First-principles data

formula	symmetry	system	theory	remark	surface energy [J/m2]
PbHg10RuSe4S8	P1	(001) surface	r2SCAN+rVV10	-	0.36
BeGaAsTe(110) surface	P2221	-	r2SCAN+rVV10	-	0.69
B2S3	Cm	(11-1) surface	r2SCAN+rVV10	may be polar	0.37
Ge4Se3S(1-12) surface	P-1	-	r2SCAN+rVV10	-	0.33